First-principles data

HSE06 ΔSCF predicts that an O atom (bonded to 1 Al at 1.84 Å, 1 In at 2.11 Å and 1 Hf at 2.14 Å; bonded to the added Al; 1.4 Å into the amorphous In2O3 from the interface) at Al on In's site with added H (charge +1; 3.5 Å into the amorphous In2O3 from the interface) in a stack of amorphous HfO2 on amorphous In2O3 (remark: atoms' shifts narrowly missed their lab check; one small model of the interface; includes a wider rearrangement of the stack) has a ΔBE(O 1s) vs. the interior mean of defect-free amorphous In₂O₃ of 0.49 eV. r2SCAN+rVV10 gives the band of the antisymmetric Si-C stretch of CH3 bonded to Si (mixed with the rock of CH3 bonded to Si; 2 modes per cell) at the reacting site after the step O-H* + SiMe3(NMe2) → O-SiMe3* + HNMe2 on Si0.5Ge0.5(100), with OH on each dimer's Si and H on its Ge, on alternate sides of the row (1.2 nm² cell) (remark: not checked against measurements; one random arrangement of the alloy; the product may have lower forms) an infrared intensity per cell for polarization perpendicular to the surface of 0.4 km/mol.